1. CuIn4Nb5O20 (P-1, no. 2): r2SCAN meta-GGA (remark: the magnetic order is undecided) magnetic moment 0.1 Bohr magnetons per atom